Calculated properties

When Fe3Sr2O3Se2 in Pbam, No. 55 is calculated with r2SCAN, the net spin moment is 0.0 Bohr magnetons per atom.
We ran r2SCAN on TiCoNiGe in I-4m2 and found that its net spin moment is 0.3 Bohr magnetons per atom.